| compound | system | functional | remark | total electron-impact ionization cross section at 100 eV [Å²] | total electron-impact ionization cross section at 200 eV [Å²] | total electron-impact ionization cross section at 500 eV [Å²] | total electron-impact ionization cross section at 1000 eV [Å²] |
|---|---|---|---|---|---|---|---|
| gaseous WF6(thf) | name: hexafluoro(tetrahydrofuran)tungsten | binary-encounter-Bethe (BEB) theory on Hartree-Fock orbitals with an ωB97M-V threshold | not checked against measurements | 18.7 | 16.8 | 10.9 | 6.85 |
| gaseous MoH6 | name: molybdenum hexahydride | binary-encounter-Bethe (BEB) theory on G0W0 levels//ωB97X-D3(BJ) | not checked against measurements | 8.42 | 6.48 | 3.73 | 2.24 |
| gaseous Al(SiCl3)Cl2 | name: dichloro(trichlorosilyl)aluminium | binary-encounter-Bethe (BEB) theory on G0W0 levels//ωB97X-D3(BJ) | not checked against measurements | 20.9 | 15.9 | 8.97 | 5.35 |
| gaseous GaBr2I | name: dibromoiodogallium | binary-encounter-Bethe (BEB) theory on G0W0 levels//ωB97X-D3(BJ) | not checked against measurements | 15.1 | 11.4 | 6.63 | 4.04 |
| gaseous PdCl2 | name: palladium dichloride | binary-encounter-Bethe (BEB) theory on G0W0 levels//ωB97X-D3(BJ) | not checked against measurements | 12.1 | 9.68 | 5.76 | 3.51 |
| gaseous SiFBrI2 | name: bromofluorodiiodosilane | binary-encounter-Bethe (BEB) theory on G0W0 levels//ωB97X-D3(BJ) | not checked against measurements | 16.8 | 12.6 | 7.13 | 4.25 |
| gaseous InMeF2 | name: difluoro(methyl)indium | binary-encounter-Bethe (BEB) theory on G0W0 levels//ωB97X-D3(BJ) | not checked against measurements | 9.43 | 8.33 | 5.39 | 3.41 |
| gaseous B(OMe)3 | name: trimethoxyborane | binary-encounter-Bethe (BEB) theory on G0W0 levels//ωB97X-D3(BJ) | not checked against measurements | 15.6 | 12.9 | 7.81 | 4.79 |
| gaseous SiCl(OMe)3 | name: chlorotrimethoxysilane | binary-encounter-Bethe (BEB) theory on G0W0 levels//ωB97X-D3(BJ) | not checked against measurements | 19.5 | 15.9 | 9.50 | 5.80 |
| gaseous PCl2(NCO) | name: dichloro(isocyanato)phosphine | binary-encounter-Bethe (BEB) theory on G0W0 levels//ωB97X-D3(BJ) | not checked against measurements | 13.8 | 11.0 | 6.48 | 3.93 |
| gaseous ReO3 | name: rhenium trioxide | binary-encounter-Bethe (BEB) theory on G0W0 levels//ωB97X-D3(BJ) | not checked against measurements | 8.88 | 7.66 | 4.82 | 3.01 |
| gaseous C2F5Br | name: bromopentafluoroethane | binary-encounter-Bethe (BEB) theory on G0W0 levels//ωB97X-D3(BJ) | not checked against measurements | 12.1 | 10.7 | 6.94 | 4.38 |